Computed values

Calculations on the oxidative addition reaction Co(CH2CHCH2)(CO)2 + H2O → CoH(CH2CHCH2)(OH)(CO)2 in the gas phase with CCSD(T)//ωB97X-D3(BJ) (remark: the same calculation in ωB97M-V missed its lab check on transition metals' reaction enthalpies; a large T1 diagnostic; a species has a lower, rearranged form) yield a ΔHr(T = 298 K) of 84.1 kJ/mol.
With PBE0-D3(BJ)//ωB97X-D3(BJ), we obtain for the gas-phase reaction SiCl(CH3)3 + Si(NH2)3 → Si(CH3)3 + SiCl(NH2)3 (second reactant: a molecular model of a K centre, which is a threefold Si with an unpaired electron; surface modeled: silicon nitride) (remark: not checked against measurements) a ΔHr(T = 298 K) of -5.8 kJ/mol.
Calculations on the gas-phase reaction Al(MeCp)(CH3)2 → AlH(CH3)2 + cyclo[C(CH2)CHCHCHCH] with optB88-vdW//PBE0-D3(BJ) (remark: the same calculation in ωB97M-V missed its lab check) yield a ΔHr(T = 298 K) of 169.6 kJ/mol.
Calculations on the gas-phase reaction Al(C2H5)2(hfac) → Al(C2H5)2 + hfac (hfac: hexafluoroacetylacetonate) with optB88-vdW//PBE0-D3(BJ) (remark: not checked against measurements) yield a ΔHr(T = 298 K) of 568.0 kJ/mol.
Calculations on the gas-phase reaction Al(C2H5)2(CH3O) → Al(C2H5)(CH3O) + C2H5 with ωB97M(2)//PBE0-D3(BJ) (remark: not checked against measurements) yield a ΔHr(T = 298 K) of 323.7 kJ/mol.
Calculations on the gas-phase reaction C6H5NH2 + SiH(NH2)3 → H2 + Si(NH2)3(NHC6H5) (second reactant: a molecular model of a hydride on nitride; surface modeled: silicon nitride) with r2SCAN-D4//ωB97X-D3(BJ) (remark: not checked against measurements) yield a ΔHr(T = 298 K) of -71.0 kJ/mol.
Calculations on the gas-phase reaction Ga(NEt2)3 + H2O → Ga(NEt2)2(OH) + HNEt2 with ωB97M(2)//PBE0-D3(BJ) (remark: not checked against measurements) yield a 298 K reaction enthalpy of -26.4 kJ/mol.
Calculations on the gas-phase reaction CH3CH(CH3)NCHCHO → CH3C(CH3)NCHCHO + H with r2SCAN+rVV10//PBE0-D3(BJ) (remark: not checked against measurements) yield a ΔHr(T = 298 K) of 289.7 kJ/mol.
With PW6B95-D3(BJ)//ωB97X-D3(BJ) (ωB97X-V for some structures), we obtain for the gas-phase silylation Ru(Me-amd)2(CO)2 + SiH4 → Ru(Me-amd)(SiH3)(CO)2 + HMe-amd (HMe-amd: N,N'-dimethylacetamidine, Me-amd: N,N'-dimethylacetamidinate) (remark: not checked against measurements) a ΔHr(T = 298 K) of 2.2 kJ/mol.
With PBE0-D3(BJ), we obtain for the gas-phase reaction Cu(dmap)2 + HF → CuF(dmap) + Hdmap (dmap: 1-dimethylamino-2-propoxo) (remark: not checked against measurements) a 298 K reaction enthalpy of 43.9 kJ/mol and an entropy change of the reaction at 298 K and 1 bar of 74 J/(mol K).
With ωB97M-V//PBE0-D3(BJ), we obtain for the gas-phase reaction Ru2Cl4(CO)6 → Ru2Cl4(CO)5 + CO (remark: this method missed its lab check) a ΔHr(T = 298 K) of 33.2 kJ/mol.
Calculations on the gas-phase reaction MoO2Br2 + Si(OH)2(OSiH3)2 → MoO2(OSi(OH)(OSiH3)2)Br + HBr (second reactant: a molecular model of a geminal silanol; surface modeled: silica) with PBE0-D3(BJ)//ωB97X-D3(BJ) (remark: not checked against measurements) yield a ΔHr(T = 298 K) of 4.5 kJ/mol.
Calculations on the gas-phase reaction AlMe2(nBu) → AlHMe2 + C4H8 (C4H8: 1-butene) with CCSD(T)//PBE0-D3(BJ) (remark: not checked against measurements) yield a 298 K reaction enthalpy of 112.3 kJ/mol.
With r2SCAN-D4//PBE0-D3(BJ), we obtain for the gas-phase reaction NbEt5 → NbHEt4 + C2H4 (remark: not checked against measurements) a 298 K reaction enthalpy of 107.2 kJ/mol.
With PBE0-D3(BJ)//ωB97X-D3(BJ), we obtain for the oxidative addition reaction Pt(CH3)2 + CH3CH2I → Pt(C2H5)(CH3)2I in the gas phase (remark: the same calculation in ωB97M-V missed its lab check on transition metals' reaction enthalpies) a ΔHr(T = 298 K) of -138.7 kJ/mol.
Calculations on the gas-phase reaction In(OMe)3 + H2O → In(OH)(OMe)2 + MeOH with PBE0-D3(BJ) (remark: not checked against measurements) yield a 298 K reaction enthalpy of -5.0 kJ/mol and an entropy change of the reaction at 298 K and 1 bar of 20 J/(mol K).
Calculations on the gas-phase abstraction ScCl3 + H → ScCl2 + HCl with r2SCAN-D4//ωB97X-D3(BJ) (remark: the same calculation in ωB97M-V missed its lab check on transition metals' reaction enthalpies) yield a ΔHr(T = 298 K) of 83.9 kJ/mol.
With r2SCAN-D4//ωB97X-D3(BJ), we obtain for the bimolecular gas-phase exchange HfF4 + Al(CH3)2Cl → HfClF3 + Al(CH3)2F (remark: not checked against measurements) a ΔHr(T = 298 K) of -1.1 kJ/mol.
With rev-vdW-DF2//PBE0-D3(BJ), we obtain for the gas-phase reaction CH3CHNC(CH3)NC(CH2)CH3 → CH3C(CH2)NCCH3 + CH3CHN (remark: not checked against measurements) a ΔHr(T = 298 K) of 319.0 kJ/mol.
With PBE0-D3(BJ)//ωB97X-D3(BJ), we obtain for the gas-phase reaction Si(CH3)3(NHSi(CH3)3) + SiCl(OSiH3)3 → SiCl(CH3)3 + Si(CH3)3(NHSi(OSiH3)3) (second reactant: a molecular model of a chloride; surface modeled: silica) (remark: not checked against measurements) a ΔHr(T = 298 K) of -35.2 kJ/mol.
Calculations on the gas-phase reaction Ru(cyclo[CHCHCHCHN])(EtCp) + Si(OH)(NH2)3 → Ru(OSi(NH2)3)(EtCp) + cyclo[CHCHCHCHNH] (second reactant: a molecular model of a silanol on nitride; surface modeled: silicon nitride) with PW6B95-D3(BJ)//ωB97X-D3(BJ) (remark: not checked against measurements; the new group bends back onto the metal, which a surface may not allow) yield a ΔHr(T = 298 K) of 101.0 kJ/mol.
Calculations on the gas-phase reaction P(NEt2)3 + NH3 → P(NH2)(NEt2)2 + HNEt2 with CCSD(T)//PBE0-D3(BJ) (remark: not checked against measurements) yield a 298 K reaction enthalpy of 9.7 kJ/mol.
With PBE0-D3(BJ), we obtain for the gas-phase reaction Sc(Me-amd)Cp2 → Sc(CH3)Cp2 + CH3NCNCH3 (Me-amd: N,N'-dimethylacetamidinate) (remark: not checked against measurements) a ΔHr(T = 298 K) of 298.0 kJ/mol and a ΔrS(298 K, 1 bar) of 200 J/(mol K).
With ωB97M-V//ωB97X-D3(BJ), we obtain for the bimolecular gas-phase exchange NbI5 + AlH3 → NbHI4 + AlH2I (remark: not checked against measurements) a ΔHr(T = 298 K) of -81.9 kJ/mol, a ΔG_rxn (100 °C, 1 bar) of -91.6 kJ/mol, a ΔG_rxn (200 °C, 1 bar) of -94.6 kJ/mol, a ΔG_rxn (300 °C, 1 bar) of -97.6 kJ/mol and a ΔG_rxn (400 °C, 1 bar) of -100.7 kJ/mol.
Calculations on the gas-phase reaction SiH3CH2CHCH2 → SiH3CHCHCH2 + H with rev-vdW-DF2//PBE0-D3(BJ) (remark: not checked against measurements) yield a ΔHr(T = 298 K) of 348.2 kJ/mol.
Calculations on the gas-phase reaction Rh(thd)(CO)2 + H2 → RhH(CO)2 + Hthd (thd: 2,2,6,6-tetramethyl-3,5-heptanedionato) with ωB97M-V//PBE0-D3(BJ) (remark: not checked against measurements) yield a 298 K reaction enthalpy of 141.3 kJ/mol, a reaction free energy at 298 K and 1 bar of 113 kJ/mol, a reaction free energy at 500 K and 1 bar of 93 kJ/mol and a reaction free energy at 700 K and 1 bar of 74 kJ/mol.
With CCSD(T)//ωB97X-D3(BJ), we obtain for the gas-phase oxidative addition CoCp(CO) + HCl → CoHCpCl(CO) (remark: the same calculation in ωB97M-V missed its lab check on transition metals' reaction enthalpies; a large T1 diagnostic; a species has a lower, rearranged form) a ΔHr(T = 298 K) of -100.9 kJ/mol.
Calculations on the gas-phase reaction Mo(NEt2)6 → Mo(NHEt)(NEt2)5 + C2H4 with r2SCAN-D4//PBE0-D3(BJ) (remark: not checked against measurements; a species has a lower, rearranged form) yield a 298 K reaction enthalpy of 45.9 kJ/mol.
Calculations on the gas-phase oxidative addition Ru(cymene) + SiH2Cl2 → Ru(SiH2Cl)(cymene)Cl (cymene: p-cymene) with ωB97M-V//ωB97X-D3(BJ) (ωB97X-V for some structures) (remark: this method missed its lab check on transition metals' reaction enthalpies) yield a ΔHr(T = 298 K) of -214.2 kJ/mol, a ΔG_rxn (100 °C, 1 bar) of -143.8 kJ/mol, a ΔG_rxn (200 °C, 1 bar) of -123.9 kJ/mol, a ΔG_rxn (300 °C, 1 bar) of -104.0 kJ/mol and a ΔG_rxn (400 °C, 1 bar) of -84.0 kJ/mol.
With PBE0-D3(BJ), we obtain for the gas-phase reaction Si(OMe)3(OtBu) → Si(OH)(OMe)3 + Me2C=CH2 (remark: not checked against measurements) a 298 K reaction enthalpy of 66.8 kJ/mol and an entropy change of the reaction at 298 K and 1 bar of 191 J/(mol K).
Calculations on the gas-phase reaction Ir(Me-amd)(chd) + NH3 → Ir(NH2)(chd) + HMe-amd (Me-amd: N,N'-dimethylacetamidinato, chd: 1,3-cyclohexadiene) with ωB97M-V//PBE0-D3(BJ) (remark: not checked against measurements) yield a 298 K reaction enthalpy of 86.2 kJ/mol, a reaction free energy at 298 K and 1 bar of 76 kJ/mol, a reaction free energy at 500 K and 1 bar of 66 kJ/mol and a reaction free energy at 700 K and 1 bar of 56 kJ/mol.
Calculations on the gas-phase ligand exchange Pt(CH3)3Cp + SiH2Cl2 → Pt(CH3)2CpCl + SiH2ClCH3 with PW6B95-D3(BJ)//ωB97X-D3(BJ) (remark: not checked against measurements) yield a ΔHr(T = 298 K) of 14.2 kJ/mol.